Computed values

formula  case  method  remark  result
amorphous In-Zn-O with In:Zn = 1:1  Zn atom (bonded to 4 O at 1.91 to 2.05 Å), defect-free, quenched sample 7  HSE06 on r²SCAN geometries  such values missed their lab check; a learned potential made the glass  ⁶⁷Zn NQCC (C_Q) 26.6 MHz
amorphous In-Zn-O with In:Zn = 1:3  Zn atom (bonded to 4 O at 1.97 to 2.00 Å), defect-free, quenched sample 6  HSE06 on r²SCAN geometries  such values missed their lab check; a learned potential made the glass  ⁶⁷Zn NQCC (C_Q) 14.8 MHz
amorphous In-Zn oxide (In:Zn = 1:5)  Zn atom (with a share of the trapped electrons; neighbours O at 1.95, 1.95 and 2.03 Å; nearest metal Zn at 2.69 Å; 2.57 Å from the defect) at interstitial H (charge -1; as a hydroxyl; nearest metals Zn at 2.4 Å, Zn at 2.6 Å, Zn at 2.7 Å, Zn at 2.9 Å and Zn at 3.0 Å)  LAK on r²SCAN geometries  such values missed their lab check; a learned potential made the glass; it may ionize in a larger cell; metals trap two of the electrons, and in HSE06 such forms are almost never as stable as charge +1  ⁶⁷Zn NQCC (C_Q) 22.9 MHz; quadrupolar asymmetry parameter η_Q 0.79
amorphous Ga-Zn-O with Ga:Zn = 2:1  Zn atom (bonded to 5 O; 2.46 Å from the defect) at interstitial H (charge -1; as a hydroxyl; nearest metals Ga at 2.4 Å, Zn at 2.5 Å, Zn at 2.7 Å, Ga at 3.2 Å and Ga at 3.2 Å)  r²SCAN  such values missed their lab check; a learned potential made the glass; metals trap two of the electrons  ⁶⁷Zn NQCC (C_Q) 15.3 MHz; quadrupolar asymmetry parameter η_Q 0.16
amorphous In-Zn-O with In:Zn = 1:2  Zn atom (bonded to 4 O; 3.39 Å from the defect) at an O vacancy with one H 2.5 Å away (charge -1; as H on metal; the missing O was bonded to 1 In and 3 Zn; the metals nearest to the vacant site are In at 1.6 Å, Zn at 1.8 Å, Zn at 1.8 Å, Zn at 2.1 Å and In at 3.4 Å)  r²SCAN  such values missed their lab check; a learned potential made the glass; it may ionize in a larger cell; metals trap two of the electrons, and in HSE06 such forms are almost never as stable as charge +1  ⁶⁷Zn NQCC (C_Q) -10.2 MHz; quadrupolar asymmetry parameter η_Q 0.86
amorphous Ga-Zn oxide (Ga:Zn = 1:2)  Zn atom (bonded to 4 O; 2.10 Å from the defect) at an O vacancy with one H 3.9 Å away (charge -1; as H on metal; the missing O was bonded to 4 Zn; the metals nearest to the vacant site are Zn at 1.6 Å, Zn at 1.8 Å, Zn at 1.9 Å, Zn at 2.1 Å and Zn at 2.9 Å)  HSE06 on r²SCAN geometries  such values missed their lab check; a learned potential made the glass; it may ionize in a larger cell; metals trap two of the electrons, and in HSE06 such forms are almost never as stable as charge +1  ⁶⁷Zn NQCC (C_Q) -20.5 MHz
amorphous oxide with a metal composition of In:Ga:Zn = 1:3:6  Zn atom (bonded to 4 O at 1.90 to 2.01 Å), defect-free, quenched sample 6  r²SCAN  such values missed their lab check; a learned potential made the glass  ⁶⁷Zn NQCC (C_Q) 19.4 MHz; quadrupolar asymmetry parameter η_Q 0.24
amorphous Ga-Zn-O with Ga:Zn = 1:5  Zn atom (bonded to 5 O; to 4 O without the defect; 3.73 Å from the defect) at an O vacancy holding two H (charge 0; as two H on metals; the missing O was bonded to 1 Ga and 3 Zn; nearest metals Ga at 1.6 Å, Zn at 2.1 Å, Zn at 2.2 Å, Zn at 3.0 Å and Zn at 3.5 Å)  HSE06 on r²SCAN geometries  such values missed their lab check; a learned potential made the glass; includes a lasting rearrangement of the glass  ⁶⁷Zn NQCC (C_Q) 15.5 MHz
amorphous In-Ga-Zn oxide (In:Ga:Zn = 1:1:4)  Zn atom (bonded to 5 O; 3.92 Å from the defect) at an O vacancy holding one H (charge +1; as H on metal; the missing O was bonded to 1 Ga and 2 Zn; nearest metals Ga at 1.8 Å, Zn at 2.1 Å, Zn at 2.8 Å, Zn at 3.2 Å and Zn at 3.3 Å)  HSE06 on r²SCAN geometries  such values missed their lab check; a learned potential made the glass  ⁶⁷Zn NQCC (C_Q) -29.3 MHz
amorphous oxide with a metal composition of In:Ga:Zn = 1:4:1  Zn atom (bonded to 4 O; 3.13 Å from the defect) at an O vacancy holding one H (charge +1; as H on metal; the missing O was bonded to 1 In, 1 Ga and 1 Zn; nearest metals Ga at 2.1 Å, Zn at 2.1 Å, In at 2.7 Å, Ga at 2.7 Å and Zn at 3.1 Å)  r²SCAN  such values missed their lab check; a learned potential made the glass  ⁶⁷Zn NQCC (C_Q) -18.1 MHz; quadrupolar asymmetry parameter η_Q 0.50
InGaZnO4 (amorphous, low density, 5.24 g/cm³)  Zn atom (bonded to 4 O; 3.10 Å from the defect) at interstitial H (charge -1; as a hydroxyl; nearest metals Zn at 2.5 Å, Zn at 2.6 Å, In at 2.8 Å, Ga at 2.9 Å and Zn at 3.1 Å)  LAK on r²SCAN geometries  such values missed their lab check; a learned potential made the glass; the structure isn't a minimum in HSE06; metals trap two of the electrons, and in HSE06 such forms are almost never as stable as charge +1  ⁶⁷Zn NQCC (C_Q) 12.5 MHz
amorphous In-Ga-Zn oxide (In:Ga:Zn = 3:1:2)  Zn atom (bonded to 3 O and 1 H; to 4 O without the defect; 1.88 Å from the defect) at an O vacancy holding one H (charge +1; as H on metal; the missing O was bonded to 1 In and 2 Zn; nearest metals Zn at 1.9 Å, Zn at 2.0 Å, In at 2.1 Å, In at 3.3 Å and Ga at 3.4 Å)  HSE06 on r²SCAN geometries  such values missed their lab check; a learned potential made the glass; the sign means little, as η is near 1  ⁶⁷Zn NQCC (C_Q) 20.9 MHz
amorphous oxide with a metal composition of In:Ga:Zn = 2:1:3  Zn atom (bonded to 4 O; 3.00 Å from the defect) at interstitial H (charge -1; as a hydroxyl; nearest metals Zn at 2.4 Å, Ga at 2.4 Å, In at 2.6 Å, In at 2.8 Å and Zn at 3.0 Å)  r²SCAN  such values missed their lab check; a learned potential made the glass; metals trap two of the electrons, and in HSE06 such forms are almost never as stable as charge +1  ⁶⁷Zn NQCC (C_Q) -25.2 MHz; quadrupolar asymmetry parameter η_Q 0.50
amorphous oxide with a metal composition of In:Ga:Zn = 5:1:6  Zn atom (bonded to 4 O; 3.55 Å from the defect) at interstitial H (charge -1; as H on metal; nearest metals Zn at 1.7 Å, In at 1.9 Å, Zn at 2.2 Å, Zn at 3.3 Å and In at 3.5 Å)  HSE06 on r²SCAN geometries  such values missed their lab check; a learned potential made the glass; usually not the lowest form at this charge  ⁶⁷Zn NQCC (C_Q) -19.9 MHz
amorphous Ga-Zn-O with Ga:Zn = 1:1  Zn atom (neighbours O at 1.97, 2.05, 2.17 and 2.49 Å; H at 1.63 Å; nearest metal Ga at 2.90 Å; 1.63 Å from the defect) at an O vacancy with one H 2.5 Å away (charge -1; as H on metal; the missing O was bonded to 1 Ga and 2 Zn; the metals nearest to the vacant site are Ga at 1.6 Å, Zn at 1.7 Å, Zn at 2.2 Å, Ga at 2.9 Å and Ga at 3.3 Å)  HSE06 on r²SCAN geometries  such values missed their lab check; a learned potential made the glass; metals trap two of the electrons  ⁶⁷Zn NQCC (C_Q) -26.8 MHz; quadrupolar asymmetry parameter η_Q 0.63
amorphous oxide with a metal composition of In:Ga:Zn = 10:1:1  Zn atom (bonded to 4 O at 1.90 to 2.01 Å), defect-free, quenched sample 6  HSE06 on r²SCAN geometries  such values missed their lab check; a learned potential made the glass  ⁶⁷Zn NQCC (C_Q) -17.3 MHz
amorphous oxide with a metal composition of In:Ga:Zn = 1:2:1  Zn atom (bonded to 4 O at 2.00 to 2.05 Å), defect-free, quenched sample 7  HSE06 on r²SCAN geometries  such values missed their lab check; a learned potential made the glass  ⁶⁷Zn NQCC (C_Q) 10.2 MHz